DFT results

Task: estimate the HSE06 with spin–orbit coupling result for mobile holes (h⁺) in triclinic ZnAl2SeS3 in P1.
Answer: peak thermoelectric power factor per relaxation time at 300 K 20 ×10¹⁰ W/(m K² s), peak thermoelectric power factor per relaxation time at 600 K 37 ×10¹⁰ W/(m K² s) and peak thermoelectric power factor per relaxation time at 900 K 44 ×10¹⁰ W/(m K² s)

Q: What does r2SCAN with spin–orbit coupling give for electrons in monoclinic Ga2S3 in Cc?
A: The peak thermoelectric power factor per relaxation time at 300 K is 13 ×10¹⁰ W/(m K² s), the peak thermoelectric power factor per relaxation time at 600 K is 27 ×10¹⁰ W/(m K² s) and the peak thermoelectric power factor per relaxation time at 900 K is 41 ×10¹⁰ W/(m K² s).